Calculated properties

* hafnium oxide (HfO2) (space group Pca2_1), Ca_Hf, on 1 of 8 sublattice sites: HSE06 hybrid DFT (remark: doubtful) substitution energy 7.22 eV
* intermetallic LaNiAl (space group P2_1/c), Sn_Al, on 1 of 8 sublattice sites: r2SCAN+SOC (remark: doubtful: it includes the strain energy of another functional's geometry) substitution energy -0.40 eV